Simulation summary

Crystal; Case; Functional; Energy relative to fcc [meV per atom]
4H-silver; initial space group P63/mmc; PET-OMAD-S (machine-learned potential); 3.52